Compound	Space group	System	Method	VBM depth below vacuum [eV]
MoTe4Br	#2	two-dimensional (2D) nanosheet, layer count 1	DFT (LDA)	5.22